formula & method & result \\
\hline
diamond C(111) surface with 2/3 ML H and 1/3 ML OLi & DFT (PBEsol) & grafting reaction energy 0.120 eV per site \\
⅔ CN + ⅓ Sb on the Si face of 3C-SiC(111) & VASP (PBE) & grafting reaction energy 0.467 eV per site; ionisation energy 9.06 eV; χ 7.71 eV \\
⅔ F + ⅓ H on diamond (111) at −1.7% strain & VASP (PBE) & grafting reaction energy 0.736 eV per site \\
H/OH-functionalized Si(111) (H:OH = 2:1, ε = −2%) & VASP (PBE) & grafting reaction energy -0.151 eV per site; ionisation energy 4.32 eV; χ 3.96 eV \\
CN/F/P-terminated 3C-SiC(111) (C face, θ = 1/3 each) & VASP (PBE) & grafting reaction energy 0.624 eV per site; ionisation energy 9.14 eV; χ 7.79 eV \\
⅔ H + ⅓ Br on the Si face of 3C-SiC(111) & VASP (PBE) & grafting reaction energy -0.228 eV per site; ionisation energy 6.26 eV; χ 4.91 eV \\
(111)-oriented silicon with 66.7% H and 33.3% P surface coverage at +0.5% strain & VASP (PBE) & grafting reaction energy -0.0202 eV per site; ionisation energy 4.85 eV; χ 4.31 eV \\
I/CN-functionalized Si(111) (I:CN = 2:1, ε = −2%) & our DFT code (LDA) & grafting reaction energy -0.483 eV per site; χ 5.62 eV \\